Simulation summary

Crystal; Symmetry; Case; Functional; Remark; Result
Nb2NiRu; P4/mmm, #123; (1+1) SL; LDA; -; density of states within about 0.4 eV of the Fermi level 0.934 states/eV per atom
CoHf2IrNi2Si6; R3m, #160; (1+1) SL; LDA; -; density of states within about 0.4 eV of the Fermi level 0.346 states/eV per atom
BiSeI; P63mc; -; optPBE-vdW; -; bulk modulus 18 GPa
NbAs2; C2/m; -; LDA; doubtful: it includes the strain energy of another functional's geometry; energy of formation -0.58 eV per atom
ordered Hg0.5Zn0.25Cd0.25S; Pm, #6; (2+2) SL; Stillinger-Weber (force field); -; volume 23.6 Å³ per atom
PdPt2NiSiGe; P3m1; 2 + 2 superlattice; r2SCAN; -; "density 12.37 g/cm³; mean distance to the nearest neighbour 2.422 Å; lattice constant a 3.955 Å; lattice constant c 13.00 Å; mean distance from Ge to its 7 nearest neighbours 2.468 Å; mean distance from Si to its 7 nearest neighbours 2.421 Å"
Al2CoCuRu; Pmn2_1, #31; (2+2) SL; PBEsol; -; volume 12.2 Å³ per atom
Fe3Ni; C2/m, #12; -; LAK; doubtful: it includes the strain energy of another functional's geometry; energy of formation 0.16 eV per atom